First-principles data

Within LAK on r2SCAN geometries, an O atom (bonded to 1 In, 1 Ga and 2 Zn at 1.85 to 2.14 Å) in low-density amorphous structure of InGaZnO4 at 5.53 grams per cubic centimetre (quenched structure 3, no defects) (remark: such values missed their lab check; a learned potential made the glass) is found to have a C_Q(¹⁷O) of -1.89 MHz.